Calculated properties

- Np4 O1 S3 (space group Pm-3m, cubic): SevenNet-l3i5 (machine-learned potential) (remark: doubtful: the cell and its end members may not have kept one structure) mixing energy relative to NpS and NpO in the Fm-3m structure 164.7 meV per atom
- Ca2Cr2O5 (space group Cm), Co substituting for Cr (4-fold site), 1 in 8: DFT (r2SCAN) (remark: not the ground state) calculated maximum bandgap in the neighbourhood of the Fermi energy 0.492 eV, calculated gap between the highest occupied and lowest unoccupied levels 0.492 eV
- quadruple perovskite CaCu3Mn4O12 (space group Im-3), neutral Ca-on-Cu antisite, 40-atom cell, from the pure elements: N12 (remark: doubtful: it includes the strain energy of another functional's geometry) formation energy -4.4 eV
- Be1 S5 Zn4 (100) surface (space group I-4m2, tetragonal), film thickness 3.7 Å: DFT (r2SCAN) ionization energy 6.2 eV
- Pd1 Pt1 Sc1 Zr1 (space group F-43m, cubic): r2SCAN+SOC density of states within about 0.2 eV of the Fermi energy 0.800 states/eV per atom, mean carrier speed at the Fermi energy 4.260 10⁵ m/s
- Au8 Pd2 Y1, (100) thin film, thickness ≈ 7 Å, indices referred to the ordered cell, Cu substituted for the outermost Au: HISS calculated E_gap 0.0 eV
- stannite Cu2HgSnS4, vanadium at the tin position, substituted fraction x = 1/4: DFT (r2SCAN) substitution energy E_sub -1.3 eV
- Mg1 Ni2 Si2 Y1 (10-10) surface (space group P-3m1, trigonal), film thickness 7.0 Å: hybrid DFT (HSE06) density of states within about 0.2 eV of the Fermi energy 0.355 states/eV per atom
- BaPdP (space group I41md), (100) surface, 8.7 Å film: MACE-MPA-0 (machine-learned potential) surface energy 0.8 J m⁻²
- ordered PbS0.75Se0.25 (001) surface (space group P2_1/m, monoclinic), film thickness 11.9 Å: hybrid DFT (HSE06) ionization energy 4.8 eV
- ordered AlP0.4Sb0.6 (11-20) surface (space group R3m, rhombohedral), film thickness 4.2 Å: DFT (LDA) electron affinity χ 3.9 eV
- Ag2 Au4 La1 (space group I4/mmm, tetragonal), point defect Pb_Ag, 12.5% Pb doping: DFT (PBEsol) density of states within about 0.4 eV of the Fermi energy 0.438 states/eV per atom
- Pt1 Se6 Sn2 (space group P-31m, trigonal): optB88-vdW calculated lowest direct bandgap 0.572 eV
- Ca1 Cu3 La2 (space group P4/mmm, tetragonal), point defect Hf_La, substituted fraction x = 1/8: DFT (r2SCAN) substitution energy E_sub 0.1 eV
- ordered Ga0.6Al0.4Sb (100) surface (space group C2, monoclinic), film thickness 9.7 Å: SOGGA electron affinity χ 4.1 eV
- Zr2Ir2NiCuAl2 (space group P-4m2), neutral Ir-on-Al antisite, 32-atom cell, from the pure elements: hybrid DFT (HSE06) (remark: doubtful: it includes the strain energy of another functional's geometry) formation energy 1.5 eV